DFT results

Formula & Space group & System & Functional & Remark & Result \\
\hline
single Xe atom interacting with a perfect free-standing graphene monolayer & - & - & transition-state theory on RPBE-D3(0) on r2SCAN+rVV10 geometries & not checked against measurements; bonds of the sheet break open; rough, by a factor of ten or more; no tunnelling & log10 of the crossing frequency in s⁻¹ through a single pore from the gas at 1 bar, 25 °C -317.0; log10 of the crossing frequency in s⁻¹ through a single pore from the gas at 1 bar, 400 °C -137.4 \\
reaction SiOH* → OH* + Si* on Si-terminated hexagonal MoSi2(10-11) & - & - & rev-vdW-DF2 & - & length of the breaking O-Si bond in the transition state 2.01 Å; transition-state imaginary-mode wavenumber with immobile slab atoms, sign dropped 89 1/cm; total net Bader charge of the adsorbed species in the TS geometry -0.49 e; ZPVE correction to the forward barrier height -0.01 eV \\
Al(100) + 9.4 F/nm² (adsorbed on the bare surface) & - & removal of one surface atom as AlF3(g), surface area of 1.27 nm² per cell & RPBE//r2SCAN+rVV10 & not checked against measurements; a rebuilt layer, which a real surface needn't reach; an upper bound & lowest-energy removal cost among the sites examined, any ligands taken off the surface 1.33 eV \\
amorphous-phase InGaZnO4 & - & O atom (bonded to 2 Ga and 1 Zn; 3.04 Å from the defect) at an O vacancy holding two H (charge +2; as one H on metal and a hydroxyl; the missing O was bonded to 3 In and 1 Zn; nearest metals In at 2.0 Å, In at 2.3 Å, In at 2.4 Å, Zn at 2.4 Å and Zn at 3.0 Å) & DFT-r2SCAN & such values missed their lab check; a learned potential made the glass & ¹⁷O quadrupolar coupling constant C_Q 4.36 MHz; EFG asymmetry parameter η 0.47 \\
amorphous In-Ga-Zn oxide (In:Ga:Zn = 2:1:3) & - & In atom (with a share of the trapped electrons; neighbours O at 2.13, 2.14 and 2.25 Å; nearest metal In at 2.82 Å; 4.56 Å from the defect) at interstitial H (charge -1; as a hydroxyl; nearest metals Zn at 2.4 Å, Ga at 2.5 Å, In at 2.7 Å, In at 2.7 Å and In at 2.7 Å) & LAK ΔSCF on r2SCAN geometries & not checked against measurements; a learned potential made the glass; metals trap two of the electrons, and in HSE06 such forms are almost never as stable as charge +1; includes a lasting rearrangement of the glass; without the cell's charged background, about 0.2 eV higher per unit of positive charge & In 3d BE shift vs. mean In BE of the defect-free film 0.16 eV \\
Li2AuGa & F-43m & - & r2SCAN (VASP) & not checked against measurements & ballistic conductance per unit area across the (001) plane 0.845 ×10¹⁵ S/m²; ballistic conductance per unit area across the (110) plane 0.825 ×10¹⁵ S/m²; ballistic conductance per unit area across the (111) plane 0.839 ×10¹⁵ S/m²; orientation-averaged ballistic conductance per unit area 0.835 ×10¹⁵ S/m² \\
trivalent carbon defect bonded to three silicon atoms near the interface of SiO2 on the polar faces of 4H-SiC & - & 0.8 Å into the 4H-SiC from interface 2, the C face, (000-1), of 4H-SiC against SiO2, total charge 0, reaction: C• + HF → C-F + H & r2SCAN + harmonic transition-state theory & one path at one site in one model; only H's modes are counted; no tunnelling; not checked against measurements & hydrogen-to-deuterium isotope effect on the forward reaction rate at 125 °C 6.4; hydrogen-to-deuterium isotope effect on the forward reaction rate at 400 °C 2.9; kr,H/kr,D at 125 °C 1.3; kr,H/kr,D at 400 °C 1.4 \\
aqueous [Ce(HO2)2(H2O)5]²⁺ ion & - & distorted tricapped trigonal prismatic, singlet, ligand bound by 2 O and 2 OH, protonated at coordinated O ×2; ligand, in any protonation state: peroxide & ωB97M-V/SMD//B3LYP-D4 with no outer waters & - & Wiberg bond order between cerium and the coordinating oxygen of the ligand 0.94; Wiberg bond order from Ce to the ligand's OH 0.35; Ce–Ow Wiberg bond index (min) 0.33; maximum cerium–water bond order (Wiberg) 0.38 \\